First-principles data

| formula | space group | system | theory | remark | result |
|---|---|---|---|---|---|
| tetragonal N₆Nb₄TaV | No. 123 | at 5 GPa | DFT-PBEsol | - | DOS near E_F (about ±0.4 eV) 0.509 states/eV per atom; spin polarisation in the vicinity of the Fermi level 5.13 %; maximum local spin moment 0.681 μB |
| tetragonal Bi₆InTl₅ | No. 139 | - | DFT-PBEsol | doubtful | DOS near E_F (about ±0.4 eV) 0.533 states/eV per atom |
| MoSiC2 | P3m1 | P3m1 order with 25% unlike pairs | DFT-PBEsol | - | DOS near E_F (about ±0.4 eV) 0.399 states/eV per atom |
| hexagonal C₆Nb₅ | No. 193 | lattice fixed to that of Nb₅N₆ | DFT-r2SCAN | - | DOS near E_F (about ±0.4 eV) 0.342 states/eV per atom |
| orthorhombic CoIrPtRuSi₈ | No. 25 | under biaxial strain of +2.4% in the (001) plane, other dimensions fixed | DFT-r2SCAN | - | DOS near E_F (about ±0.4 eV) 0.299 states/eV per atom; energy relative to the unstrained structure 20.67 meV per atom; mean in-plane normal stress in the tension-positive convention 9.062 GPa |
| orthorhombic C₆NbTa₂Ti₂V | No. 38 | ε = -4.5% along [001], all other strain components zero | DFT (LDA) | - | DOS near E_F (about ±0.4 eV) 0.381 states/eV per atom |
| hexagonal ordered W₀.₁₂₅Mo₀.₈₇₅N | No. 187 | (0001) plane strained biaxially by +1.6% | vdW-DF | - | DOS near E_F (about ±0.4 eV) 0.427 states/eV per atom |
| monoclinic ordered W₀.₇₅Mo₀.₂₅Si₂ | No. 10 | - | RPBE | - | DOS near E_F (about ±0.4 eV) 0.118 states/eV per atom |
| orthorhombic Ge₆Nb₅Ti₅ | No. 38 | +3.6% axial strain in the [100] direction | DFT-PBE | - | DOS near E_F (about ±0.4 eV) 0.751 states/eV per atom |
| trigonal ReS₈SnW₂ | No. 156 | - | DFT-PBEsol | - | DOS near E_F (about ±0.4 eV) 0.269 states/eV per atom |
| In3Al3As3Bi2Sb | Cm | - | MS2 | - | DOS near E_F (about ±0.4 eV) 0.100 states/eV per atom |
| Fe2Ga | Cmmm | at 6 GPa | DFT-PBEsol | - | DOS near E_F (about ±0.4 eV) 0.886 states/eV per atom; maximum local spin moment 1.854 μB |